Computed values

monoclinic CaGa4O7 (#15), +1.5% uniaxial strain along [010]
functional: PBEsol
electron band mass: 0.35 mₑ

orthorhombic CrCu3 (#59)
functional: r2SCAN
magnetic moment per atom: 0.00 μB/atom

cubic PuTl3 (#221)
functional: TM
DOS near EF (about ±0.4 eV): 1.792 states/eV per atom
largest single-site spin moment (m_max): 5.497 Bohr magnetons

cubic Ru7Co (#225), +1.6% biaxial strain in the (001) plane
functional: HSE06
average volume per atom: 13.1 Å^3/atom

monoclinic Na2OsRuF12 (#5)
functional: PBEsol
remark: doubtful: the run may have ended in a false, metastable or unconverged electronic or spin state
E_form: -1.96 eV per atom

Mg2Ni2Al (Immm)
functional: RPA@r2SCAN
E_form: -0.28 eV per atom

CaCdAs (C2/m), on the lattice of CaZnAs
functional: PBEsol
bulk elastic modulus: 82 GPa

orthorhombic Pd2SnSb (#38)
functional: PET-OMat-S (machine-learned potential)
average volume per atom: 19.8 Å^3/atom

orthorhombic ordered Zr1.5Ti1.5CN2 (#25)
functional: PET-OMAD-S (machine-learned potential)
remark: without LO-TO splitting
highest Γ-point phonon frequency: 672 cm-1

BaAlCuS3 (Cmcm)
functional: PET-MAD-S 1.6 (machine-learned potential)
E_form: -1.40 eV per atom

tetragonal Cs2Lu2Bi2S (#139), +1.6% uniaxial strain along [100]
functional: BLYP
DOS near EF (about ±0.2 eV): 0.282 states/eV per atom

monoclinic In2Ga3AlAs6 (#3)
functional: PBEsol
theoretical energy gap: 0.24 eV

tetragonal RuNiAl2 (#123)
functional: LDA
DOS near EF (about ±0.2 eV): 0.263 states/eV per atom
⟨vF⟩: 5.763 10⁵ m/s

Hf2ZrVO8 (Pmm2)
functional: MACE-MPA-0 (machine-learned potential)
G_VRH: 22.84 GPa
Hill-averaged Young's modulus: 64.19 GPa
Poisson's ratio from the Hill-averaged bulk and shear moduli: 0.405
aggregate compressional wave velocity VP: 5.771 km/s
vt (polycrystal): 2.304 km/s
Debye characteristic temperature from elastic data: 285.5 K

SiCl4 (I-43m)
functional: LDA
average volume per atom: 29.2 Å^3/atom

rhombohedral Fe3Ni (#166)
functional: vdW-DF-cx
theoretical energy gap: 0.00 eV

orthorhombic Ba2CdBi2 (#36)
functional: r2SCAN
mass density: 6.636 g/cm3
nearest-neighbor distance averaged over all atoms: 3.224 Å
cell length a: 5.026 Å
b-axis lattice constant: 18.74 Å
c: 8.554 Å
Cd-site bond length averaged over the 4 nearest neighbours: 3.077 Å

tetragonal AuZrP2 (#129)
functional: r2SCAN
DOS near EF (about ±0.2 eV): 0.358 states/eV per atom

orthorhombic ordered InP0.25As0.25Sb0.5 (#25)
functional: revPBE0
remark: doubtful: it includes the strain energy of another functional's geometry
energy relative to the ordered P-4m2 structure: -5.717 meV/atom

TiSHCl (R3m)
functional: r2SCAN+D3(BJ)
average volume per atom: 14.6 Å^3/atom

15R-ZnS (#160)
functional: LDA
remark: doubtful: it includes the strain energy of another functional's geometry
structural energy difference relative to the P3m1 form: 0.80 meV/atom

anti-CdI2-type Ti2O (P-3m1)
functional: mBEEF
DOS near EF (about ±0.2 eV): 0.317 states/eV per atom
⟨vF⟩: 4.300 10⁵ m/s

trigonal BaHfSb2O8 (#164)
functional: CHGNet 0.3.0 (machine-learned potential)
c44: 4.30 GPa
Poisson's ratio from the Hill-averaged bulk and shear moduli: 0.435
aggregate compressional wave velocity VP: 3.357 km/s
vt (polycrystal): 1.139 km/s
Debye characteristic temperature from elastic data: 145.5 K

trigonal TiRuIr2Si5 (#156)
functional: r2SCAN
E_form: -0.58 eV per atom